Computed values

C₁₁H₉BrO₄ in P2₁, #4 / r²SCAN+rVV10 / conduction-band effective mass: 6.50 m_e
Y₂Au₆Si₃ in P6̄2m, #189 / r²SCAN / R at λ = 450 nm: 38 % / R at λ = 550 nm: 45 % / R at λ = 633 nm: 60 % / R at λ = 650 nm: 63 %
Pt₂Te₃ in R3̄m, #166 / r²SCAN+rVV10 / shear modulus: 36.1 GPa / Young's modulus: 90.8 GPa / Poisson ratio: 0.26 / D_calc: 10.7 g/cm^3 / bulk modulus under hydrostatic loading: 52.0 GPa / A^U: 2.3
CaMg₃Ni₈ in R3m, #160 / r²SCAN / average volume per atom: 13.4 Å^3/atom